Calculated properties

1. Mo(110) (clean), band of the in-plane vibration of H bonded to three Mo (the lower in wavenumber of 2 such; one mode per cell) at the reacting site after the step NMe2* → MeN=CH2* + H* (earlier: NMe2 is adsorbed alone), 1.1 nm² cell: GGA-PBEsol (remark: such values missed their lab check in r2SCAN+rVV10; the product may have lower forms) ω_harm 765 1/cm
2. HfO2 (Pca21), C on O's site next to Sc on Hf's site, charge +2, at a 3-fold site of O, C1 symmetry, local vibrational mode: the 2nd highest of 2, an asymmetric O-C-O stretch: RPBE at r²SCAN's lattice (remark: its lab check passed, but had no case like this) harmonic vibrational wavenumber 881 1/cm
3. Ge(100)-(2×1), with one H on each dimer atom, band of the skeletal bend at N bonded to two C and Ge (mixed with the motion of the slab's own bonds; skeletal bend at Ge bonded to three Ge and N; the lower in wavenumber of 2 such; one mode per cell) at the reacting site after the step Ge-H* + Hf(NEtMe)4 → Ge-NEtMe* + HfH(NEtMe)3, 1.3 nm² cell: r²SCAN+rVV10 (remark: the product may have lower forms) ω_harm 311 1/cm, ω_harm (D in place of H) 279 1/cm
4. Ru(0001) (clean), band of the rock of CH3 bonded to C (mixed with the twist of CH2 bonded to C and Zn; the highest in wavenumber of 4 such; one mode per cell) at the reacting site after the step ZnEt2 → ZnEt* + Et*, 1.0 nm² cell: GGA-PBEsol (remark: such values missed their lab check in r2SCAN+rVV10; the product may have lower forms) ω_harm 1187 1/cm
5. cubic calcium fluoride, missing Ca atom neighboring a H interstitial defect, charge -1, C2v symmetry, local vibrational mode: the 2nd highest of 4, an asymmetric F-H-F stretch: HSE06 at r²SCAN's lattice harmonic vibrational frequency (72-site supercell, single k-point) 1291 1/cm
6. OH-terminated amorphous InGaZnO4 (6.9 OH nm⁻²), band of the Al-O stretch of OH bonded to Al and In (mixed with the symmetric Al-C stretch of CH3 bonded to Al; 2 modes per cell) at the reacting site after the step O-H* + AlMe3 → O-AlMe2* + CH4, 1.2 nm² cell: r²SCAN+rVV10 (remark: such values missed their lab check in r2SCAN+rVV10; one small patch, and a learned potential made the glass; the product may have lower forms) intensity-weighted mean harmonic frequency 524 1/cm, ω_harm (D in place of H) 495 1/cm
7. 4H-silicon carbide, Ga-for-Si substitution neighboring a Si-on-C antisite defect, 4H polytype, charge 0, Cs symmetry, local vibrational mode: the highest of 2, in a phonon gap: RPBE at r²SCAN's lattice (remark: its lab check passed, but had no case like this) harmonic vibrational wavenumber 662 1/cm
8. bixbyite In2O3 (Ia-3), Ga on In's site next to N on O's site, charge +3, C1 symmetry, local vibrational mode: the only one, mainly a stretch of O-N: HSE06 at r²SCAN's lattice (remark: its lab check passed, but had no case like this) harmonic vibrational wavenumber 1547 1/cm
9. GaN(10-10), with one NH2 on each top Ga and one H on each top N, band of the scissor of NH2 bonded to Ga (4 modes per cell) at the reacting site before the step N-H* + HfCl4 → N-HfCl3* + HCl, 1.0 nm² cell: GGA-PBEsol intensity-weighted mean harmonic frequency 1494 1/cm
10. cubic BAs (F-43m), C on As's site next to a vacancy of B, charge -1, C3v symmetry, local vibrational mode: the 3rd highest of 5, mostly of atoms other than the defect's C, in a phonon gap: PBEsol at r²SCAN's lattice (remark: its lab check passed, but had no case like this; the ground state's spin is unsure; another spin is lower in r2SCAN) harmonic vibrational frequency (64-site supercell, single k-point) 534 1/cm
11. Si(100)-2×1 saturated with one NH2 and one H per dimer (NH2 groups aligned on one side of the row), band of the bend of NH bonded to Hf and Si (mixed with the N-C stretch of CH3 bonded to N; 2 modes per cell) at the reacting site after the step N-H* + Hf(NEtMe)4 → N-Hf(NEtMe)3* + HNEtMe, 1.2 nm² cell: r²SCAN+rVV10 (remark: the product may have lower forms) intensity-weighted mean harmonic frequency 992 1/cm, ω_harm (D in place of H) 745 1/cm
12. β-Si3N4(0001) with 6.0 NH2/nm² and 6.0 NH/nm², band of the free N-H stretch of hydrogen-bonded NH2 bonded to Hf and Si (the higher in wavenumber of 2 such; one mode per cell) at the reacting site before the step N-H* + N-Hf(NH2)3* → (N)2Hf(NH2)2* + NH3 (earlier: HfCl4 binds at N-H and loses Cl as HCl, then NH3 replaces the grafted group's Cl with NH2, releasing HCl (three times)), 1.5 nm² cell: GGA-PBEsol (remark: such values missed their lab check in r2SCAN+rVV10) ω_harm 3468 1/cm
13. OH-terminated amorphous Al2O3 (7.2 OH nm⁻²), band of the Al-O stretch of OH bonded to Al (one mode per cell) at the reacting site after the step O-H* + HfCl4 → O-HfCl3* + HCl, 1.1 nm² cell: rev-vdW-DF2 (remark: such values missed their lab check in r2SCAN+rVV10; one small patch, and a learned potential made the glass; other bonds also changed, which the equation doesn't show; the product may have lower forms) ω_harm 859 1/cm
14. OH-terminated amorphous SiO2 (4.1 OH nm⁻²), band of the symmetric C-H stretch of CH3 bonded to O (one mode per cell) at the reacting site after the step O-H* + SiMe3(OMe) → O-SiMe2(OMe)* + CH4, 1.5 nm² cell: r²SCAN+rVV10 (remark: such values missed their lab check in r2SCAN+rVV10; one small patch, and a learned potential made the glass; the product may have lower forms) ω_harm 3009 1/cm, ν_anh (Morse estimate) 2880 1/cm, ω_harm (D in place of H) 2154 1/cm
15. hydroxylated m-ZrO2(001) (7.5 μ-OH per nm²), band of the bend of OH bonded to two Zr (the highest in wavenumber of 4 such; 3 modes per cell) at the reacting site before the step O-H* + SiMe3(NMe2) → O-SiMe3* + HNMe2, 1.1 nm² cell: rev-vdW-DF2 (remark: such values missed their lab check in r2SCAN+rVV10) intensity-weighted mean harmonic frequency 1013 1/cm
16. 2H-MoS2 (P63/mmc), Re on Mo's site next to interstitial H, 2H polytype, at the measured lattice, charge 0, Cs symmetry, local vibrational mode: the 2nd highest of 3, a bend or wag of H across its bond to S: GGA-PBEsol harmonic vibrational wavenumber 779 1/cm
17. cubic Y2O3 (Ia-3), Al on Y's site next to interstitial O, charge -2, C1 symmetry, local vibrational mode: the 4th highest of 5: r2SCAN meta-GGA (remark: its lab check passed, but had no case like this; may lie within the host's longitudinal optical band) harmonic vibrational wavenumber 654 1/cm, ω_harm (¹⁶O→¹⁸O, one O at 1.83 Å from defect Al) 646 1/cm
18. Rh(111) (clean), loss peak (mostly the C-H stretch of CH3 bonded to N; the higher in wavenumber of 2 such) in the infrared difference spectrum (after less before, reacting groups only, field normal to the surface, 20 cm-1 line width) of the step NMe2* + H* → HNMe2 (earlier: HNMe2 dissociates at a bond to H), 1.0 nm² cell: r²SCAN+rVV10 (remark: such values missed their lab check in r2SCAN+rVV10; the product may have lower forms) ω_harm 2997 1/cm
19. bare Al(111), band of the symmetric C-H stretch of CH3 bonded to N (mixed with the antisymmetric C-H stretch of CH3 bonded to N; 8 modes per cell) at the reacting site after the step Hf(NMe2)4 → Hf(NMe2)3* + NMe2*, 1.1 nm² cell: rev-vdW-DF2 (remark: such values missed their lab check in r2SCAN+rVV10; the product may have lower forms) intensity-weighted mean harmonic frequency 2840 1/cm
20. HfZrO4 (Pc), F on O's site next to Si on Hf's site, polar orthorhombic phase, Hf and Zr in alternate (001) planes, charge +1, at a 3-fold site of O, C1 symmetry, local vibrational mode: the 2nd highest of 3, mainly a stretch of O-Si: RPBE at r²SCAN's lattice (remark: its lab check passed, but had no case like this) harmonic vibrational wavenumber 906 1/cm
21. hexagonal germanium dioxide, P-for-Ge substitution, charge +1, C2 symmetry, local vibrational mode: the 4th highest of 9, mostly of atoms other than the defect's P: r2SCAN meta-GGA (remark: its lab check passed, but had no case like this) harmonic vibrational wavenumber 1047 1/cm
22. 2H-tungsten disulfide, C-for-S substitution neighboring a C-for-S substitution, 2H polytype, at the measured lattice, charge 0, D3h symmetry, local vibrational mode: the highest of 5, shared by the defect's C and C, 2-fold degenerate: RPBE harmonic vibrational wavenumber 708 1/cm
23. bare GaAs(110) surface, band of the antisymmetric N-C stretch of CH3 bonded to N (one mode per cell) at the reacting site after the step SiMe3(NMe2) → SiMe3* + NMe2*, 1.4 nm² cell: rev-vdW-DF2 (remark: the product may have lower forms) ω_harm 1170 1/cm
24. Ir(111) (clean), band of the antisymmetric C-H stretch of CH3 bonded to N (the 3rd highest in wavenumber of 3 such; 2 modes per cell) at the reacting site after the step Ti(NMe2)4 → Ti(NMe2)3* + NMe2*, 1.0 nm² cell: r²SCAN+rVV10 (remark: such values missed their lab check in r2SCAN+rVV10; the product may have lower forms) intensity-weighted mean harmonic frequency 2957 1/cm, ν_anh (Morse estimate) 2823 1/cm, ω_harm (D in place of H) 2190 1/cm
25. clean Si0.25Ge0.75(001)-2×1, band of the Si-P stretch of PH2 bonded to Si (mixed with the motion of the slab's own bonds; one mode per cell) at the reacting site after the step PH3(g) → PH2* + H* (at the two atoms of one dimer (bare Si and bare Si)), 2.5 nm² cell: r²SCAN+rVV10 (remark: the product may have lower forms) ω_harm 463 1/cm
26. hexagonal La2O3 (P-3m1), Al on La's site next to N on O's site, charge -1, at a 4-fold site of O, C1 but nearly Cs symmetry, local vibrational mode: the 2nd highest of 4, mainly a stretch of O-Al: RPBE at r²SCAN's lattice (remark: its lab check passed, but had no case like this) harmonic vibrational wavenumber 612 1/cm
27. clean Si0.5Ge0.5(001)-2×1, band of the Si-H stretch of SiH3 bonded to Si (the lower in wavenumber of 2 such; one mode per cell) at the reacting site after the step Si2H6(g) → Si2H5* + H* (at the two atoms of one dimer (bare Si and bare Si)), 2.5 nm² cell: rev-vdW-DF2 (remark: the product may have lower forms) ω_harm 2086 1/cm
28. HfSiO4 (I41/amd), Al on Si's site next to Si on Hf's site, charge -2, C1 symmetry, local vibrational mode: the 2nd highest of 2, mainly a stretch of O-Al, in a phonon gap: RPBE at r²SCAN's lattice (remark: its lab check passed, but had no case like this) harmonic vibrational wavenumber 815 1/cm